Calculated properties

* tetragonal ScY2Si2 (#127): DFT (r2SCAN) bare intraband plasma frequency ħω_p 2.44 eV, minimum unscreened plasma energy over polarizations 2.13 eV, ħω of the lowest plasmon 14.83 eV, solar absorptance αs (opaque) 52 %, visible light transmittance of a 10 nm film 27 %, bandwidth of hyperbolic dispersion 0.00 eV
* Mg2RuAl3 (P63/mmc): DFT (r2SCAN) bare intraband plasma frequency ħω_p 4.55 eV, minimum unscreened plasma energy over polarizations 3.57 eV, ħω of the lowest plasmon 16.40 eV, solar absorptance αs (opaque) 39 %, visible light transmittance of a 10 nm film 20 %, bandwidth of hyperbolic dispersion 0.00 eV
* Ba3Pt2Zn3 (Cmcm): DFT (r2SCAN) bare intraband plasma frequency ħω_p 2.69 eV, minimum unscreened plasma energy over polarizations 2.41 eV, ħω of the lowest plasmon 8.62 eV, localised surface plasmon Q factor (−ε1/ε2) for 633 nm light 0.52, solar absorptance αs (opaque) 44 %, visible light transmittance of a 10 nm film 40 %
* tetragonal Pt4PdSr2Si3 (#115): DFT (r2SCAN) bare intraband plasma frequency ħω_p 4.48 eV, minimum unscreened plasma energy over polarizations 3.03 eV, ħω of the lowest plasmon 14.58 eV, localised surface plasmon Q factor (−ε1/ε2) for 633 nm light 0.34, solar absorptance αs (opaque) 38 %, visible light transmittance of a 10 nm film 33 %
* hexagonal InAgY (#194): DFT (r2SCAN) bare intraband plasma frequency ħω_p 5.08 eV, minimum unscreened plasma energy over polarizations 4.25 eV, ħω of the lowest plasmon 11.42 eV, localised surface plasmon Q factor (−ε1/ε2) for 633 nm light 0.51, solar absorptance αs (opaque) 44 %, visible light transmittance of a 10 nm film 45 %
* hexagonal Nb (#194): DFT (r2SCAN) bare intraband plasma frequency ħω_p 3.14 eV, minimum unscreened plasma energy over polarizations 2.85 eV, ħω of the lowest plasmon 20.32 eV, solar absorptance αs (opaque) 36 %, visible light transmittance of a 10 nm film 12 %, bandwidth of hyperbolic dispersion 0.00 eV; vs observed: Nb (Im-3m): plasma energy = 7.91 eV (from infrared Drude fit, optical)
* orthorhombic Ga4MgBa3 (#59): DFT (r2SCAN) bare intraband plasma frequency ħω_p 1.58 eV, minimum unscreened plasma energy over polarizations 0.87 eV, ħω of the lowest plasmon 10.32 eV, solar absorptance αs (opaque) 47 %, visible light transmittance of a 10 nm film 24 %, bandwidth of hyperbolic dispersion 0.00 eV
* monoclinic PdBaSi4 (#12): DFT (r2SCAN) bare intraband plasma frequency ħω_p 2.67 eV, minimum unscreened plasma energy over polarizations 1.61 eV, ħω of the lowest plasmon 13.16 eV, solar absorptance αs (opaque) 48 %, visible light transmittance of a 10 nm film 22 %, bandwidth of hyperbolic dispersion 0.00 eV
* orthorhombic Zr2BaSe4 (#63): r²SCAN+rVV10 bare intraband plasma frequency ħω_p 1.63 eV, minimum unscreened plasma energy over polarizations 0.95 eV, ħω of the lowest plasmon 14.37 eV, solar absorptance αs (opaque) 67 %, visible light transmittance of a 10 nm film 53 %, bandwidth of hyperbolic dispersion 0.23 eV
* tetragonal ZnAgTi (#129): DFT (r2SCAN) bare intraband plasma frequency ħω_p 3.99 eV, minimum unscreened plasma energy over polarizations 2.90 eV, ħω of the lowest plasmon 11.98 eV, localised surface plasmon Q factor (−ε1/ε2) for 633 nm light 0.30, solar absorptance αs (opaque) 35 %, visible light transmittance of a 10 nm film 22 %
* tetragonal In4Ag3PtBa2 (#115): DFT (r2SCAN) bare intraband plasma frequency ħω_p 4.45 eV, minimum unscreened plasma energy over polarizations 3.39 eV, ħω of the lowest plasmon 9.53 eV, localised surface plasmon Q factor (−ε1/ε2) for 633 nm light 0.98, solar absorptance αs (opaque) 33 %, visible light transmittance of a 10 nm film 38 %
* hexagonal Zn3AuPt2Y3 (#189): DFT (r2SCAN) bare intraband plasma frequency ħω_p 4.13 eV, minimum unscreened plasma energy over polarizations 3.32 eV, ħω of the lowest plasmon 12.84 eV, localised surface plasmon Q factor (−ε1/ε2) for 633 nm light 0.05, solar absorptance αs (opaque) 38 %, visible light transmittance of a 10 nm film 27 %